Calculated properties

Q: What does HSE06 give for an O vacancy with 2 H atoms added near the interface between SiO$_2$ and the polar faces of Al$_{0.25}$Ga$_{0.75}$N (1.0 Å into the amorphous SiO2 from interface 1, the metal face, (0001), of Al0.25Ga0.75N against SiO2) (remark: one site in one model; not checked against measurements)?
A: The binding energy (positive if bound) relative to 2 separate atoms of interstitial H 3.8 Å into the amorphous SiO2 (Fermi level at the CBM of Al0.25Ga0.75N) is 0.88 eV.